DFT results

We ran SevenNet-l3i5+D3(BJ) (machine-learned potential) on K5AuI4 [I4/mmm] and found that its shear modulus (Hill average) is 3.88 GPa, its Young's modulus (Hill average) is 10.58 GPa, its elastic constant C11 is 18.12 GPa, its elastic constant C12 is 16.71 GPa, its elastic constant C13 is 3.81 GPa and its elastic constant C33 is 32.51 GPa.

We ran PBEsol on tetragonal Zr4TiC5 [I4/mmm, No. 139] and found that its energy of formation is -0.88 eV/atom.

When Mg8LaAg4 [I4/mmm] is calculated with MACE-MPA-0 (machine-learned potential), the elastic constant C44 is 18.46 GPa and the Poisson's ratio (Hill average) is 0.293.

We ran PET-MAD-S 1.6 (machine-learned potential) on the Cu_Pt× defect (next to 4 Cu and 8 Pt) in tetragonal ZrPt6Cu [P4/mmm, No. 123] (32-atom cell, from the pure elements) and found that its defect formation energy is 0.10 eV.

We ran v2-sregTM on the (010) surface plane of orthorhombic HfZr2N [Immm, No. 71] (4.4 Å film) and found that its work function is 3.37 eV.

When the (100) surface plane of triclinic LiCl2 [P-1, No. 2] (7.0 Å film) is calculated with HISS, the electron affinity is 3.58 eV.

We ran PBEsol on the (110) surface plane of fcc cobalt metal (8.6 Å film) and found that its surface energy is 2.88 J/m2. When Co (Fm-3m) is measured, the mean surface energy is 1.95 J/m² (solid at melting point).

When the O_N defect (site 4 of 6) in trigonal Hf3Ta2NbN6 [P3m1, No. 156] (1 in 24) is calculated with MACE-MPA-0 (machine-learned potential), the substitution energy is -0.83 eV.

When a neutral S interstitial in In2Ga3P3S3 [Pm] (33-atom cell) is calculated with DD-RSH-CAM, the theoretical widest gap near the Fermi level is 2.417 eV and the theoretical gap between filled and empty levels is 2.417 eV.

We ran PBEsol+DMFT on the He_i× defect in monoclinic MnRh2TeO8 [P2/m, No. 10] (24-atom cell) and found that its largest lasting moment of a d shell in the paramagnet is 2.976 μB and its largest instantaneous moment of a d shell is 3.149 μB.

We ran MACE-MPA-0 (machine-learned potential) on the Ni_Co defect in tetragonal Y2RuCo [P4/mmm, No. 123] (1 in 8) and found that its substitution energy is -0.65 eV.

When tetragonal Sc5In4Ga [P4/mmm, No. 123] is calculated with r²SCAN, the lattice constant a is 3.200 Å, the lattice constant c is 21.03 Å, the density is 5.813 g/cm³, the mean distance to the nearest neighbour is 3.064 Å and the shortest distance between two atoms is 2.927 Å.